Relaxed structures from a DFT study of these cases:
- tetrakis(dimethylamido)molybdenum adsorbed on a full inhibitor layer of aniline (bound by aniline → C6H6N* + ½ H2; 2.7 per nm²) on bare W(110)
- the reaction Mo(NMe2)4 → C8H23MoN4* + H* (by C-H scission; Mo(NMe2)4 = tetrakis(dimethylamido)molybdenum) at a full inhibitor layer of aniline (bound by aniline → C6H6N* + ½ H2; 2.7 per nm²) on bare W(110)
- the reaction [C6H5N]H* + Mo(NMe2)4 → [C6H5N]Mo(NMe2)3* + HNMe2 (Mo(NMe2)4 = tetrakis(dimethylamido)molybdenum) at a full inhibitor layer of aniline (bound by aniline → C6H6N* + ½ H2; 2.7 per nm²) on bare W(110)
- the reaction Mo(NMe2)4 → Mo(NMe2)3* + NMe2* (Mo(NMe2)4 = tetrakis(dimethylamido)molybdenum) at a full inhibitor layer of aniline (bound by aniline → C6H6N* + ½ H2; 2.7 per nm²) on bare W(110)
- tetrakis(dimethylamido)molybdenum adsorbed on a full inhibitor layer of aniline (bound by aniline → C6H6N* + ½ H2; 2.7 per nm²), less one molecule per cell, on bare W(110)
- the reaction Mo(NMe2)4 → C8H23MoN4* + H* (by C-H scission; Mo(NMe2)4 = tetrakis(dimethylamido)molybdenum) at a full inhibitor layer of aniline (bound by aniline → C6H6N* + ½ H2; 2.7 per nm²), less one molecule per cell, on bare W(110)
- the reaction [C6H5N]H* + Mo(NMe2)4 → [C6H5N]Mo(NMe2)3* + HNMe2 (Mo(NMe2)4 = tetrakis(dimethylamido)molybdenum) at a full inhibitor layer of aniline (bound by aniline → C6H6N* + ½ H2; 2.7 per nm²), less one molecule per cell, on bare W(110)
- the reaction Mo(NMe2)4 → Mo(NMe2)3* + NMe2* (Mo(NMe2)4 = tetrakis(dimethylamido)molybdenum) at a full inhibitor layer of aniline (bound by aniline → C6H6N* + ½ H2; 2.7 per nm²), less one molecule per cell, on bare W(110)

They can include metastable forms and reference structures, such as a clean host or a free molecule. Learned potentials proposed many of the starting structures, and made any amorphous part.

A slab (C24H35MoN6W84), relaxed in r2SCAN+rVV10 with the first 42 atoms held:
150
Lattice="12.9382 0 0 -5.9863 11.47 0 0 0 27.5" pbc="T T F"
W 3.862 0.273 6
W 11.586 0.819 6
W 6.373 1.365 6
W 1.159 1.912 6
W 8.883 2.458 6
W 3.669 3.004 6
W -1.545 3.55 6
W 6.179 4.096 6
W 0.965 4.643 6
W 8.69 5.189 6
W 3.476 5.735 6
W -1.738 6.281 6
W 5.986 6.827 6
W 0.772 7.374 6
W 8.497 7.92 6
W 3.283 8.466 6
W -1.931 9.012 6
W 5.793 9.558 6
W 0.579 10.104 6
W -4.635 10.651 6
W 3.09 11.197 6
W 0 0 8.235
W 7.724 0.546 8.235
W 2.51 1.092 8.235
W 10.235 1.639 8.235
W 5.021 2.185 8.235
W -0.193 2.731 8.235
W 7.531 3.277 8.235
W 2.317 3.823 8.235
W 10.042 4.37 8.235
W 4.828 4.916 8.235
W -0.386 5.462 8.235
W 7.338 6.008 8.235
W 2.124 6.554 8.235
W -3.09 7.101 8.235
W 4.635 7.647 8.235
W -0.579 8.193 8.235
W 7.145 8.739 8.235
W 1.931 9.285 8.235
W -3.283 9.832 8.235
W 4.441 10.378 8.235
W -0.772 10.924 8.235
W 0.754 7.403 10.442
W 0.588 10.104 10.434
W 3.112 11.164 10.42
W 3.867 0.28 10.451
W 11.588 0.843 10.455
W 6.354 1.361 10.465
W 1.153 1.925 10.547
W 8.881 2.453 10.476
W 3.637 3.014 10.479
W -1.545 3.555 10.461
W 6.204 4.08 10.47
W 0.96 4.647 10.509
W 8.691 5.172 10.459
W 3.46 5.745 10.487
W -1.747 6.295 10.466
W 6.001 6.813 10.464
W 8.496 7.917 10.484
W 3.286 8.443 10.45
W -1.926 9.036 10.484
W 5.806 9.543 10.504
W -4.625 10.66 10.497
W 7.843 0.518 12.603
W 10.237 1.685 12.585
W 10.016 4.362 12.61
W 4.857 4.863 12.622
W -0.441 5.524 12.584
W -3.089 7.136 12.618
W -3.292 9.837 12.648
W 4.419 10.411 12.576
W 2.631 1.08 12.706
W 5.03 2.159 12.655
W 7.521 3.26 12.716
W 7.379 5.988 12.708
W 2.053 6.565 12.671
W 4.646 7.621 12.721
W -0.618 8.24 12.655
W 7.11 8.719 12.695
W 1.936 9.241 12.669
W -0.686 10.931 12.713
W 12.789 0.001 12.769
W -0.205 2.784 12.754
W 2.274 3.918 12.864
N 6.264 2.111 14.379
N 2.719 5.58 14.406
N 1.039 3.187 14.547
C 6.601 0.706 14.556
C 4.096 5.988 14.577
C -5.091 10.423 14.638
C -3.757 11.095 14.622
C 0.081 9.757 14.716
C 2.453 10.506 14.709
C 8.019 0.44 14.766
C -0.217 1.143 14.844
C 5.045 4.91 14.804
C 5.869 7.687 14.828
C 1.512 9.424 14.847
C -0.395 11.145 14.846
C 2.301 1.079 14.878
C 6.457 5.26 14.88
C 6.882 6.622 14.917
C 4.453 7.364 14.881
C 1.06 1.84 14.99
H 7.879 9.41 15.038
C 6.65 11.186 14.959
H 11.829 1.705 15.117
H -0.598 8.997 15.123
H 3.475 10.319 15.057
H -2.963 10.512 15.101
H 6.063 2.605 15.25
H 8.617 1.161 15.316
H 4.683 4.029 15.321
H 7.137 4.527 15.305
H 2.198 5.486 15.281
H -2.259 5.559 15.274
H 6.117 8.619 15.324
H 3.16 1.452 15.431
H 7.81 6.848 15.429
H 3.756 8.012 15.4
H 1.773 8.558 15.448
H 5.815 10.707 15.454
H -1.234 11.381 15.495
H 10.006 3.229 15.586
H -0.739 6.115 15.953
C -1.637 5.538 16.187
Mo 0.487 3.479 16.434
N -1.309 4.172 16.547
C 10.438 3.346 16.6
H 3.223 3.415 16.921
H 10.669 2.361 17.006
H -2.191 6.039 16.995
H 1.45 0.542 17.1
H 9.674 3.819 17.231
N 1.669 4.801 17.216
H 3.769 5.056 17.276
C 3.005 4.308 17.517
H 2.008 6.81 17.733
H 0.315 6.291 17.812
N 0.389 2.175 17.886
C 0.933 0.839 18.008
C 1.34 5.979 17.997
H 0.131 0.113 18.2
H 3.096 4.04 18.578
H 1.635 0.778 18.852
H -0.665 3.592 19.038
C -0.224 2.6 19.137
H 1.459 5.787 19.072
H 11.923 1.899 19.438
H 0.516 2.626 19.948
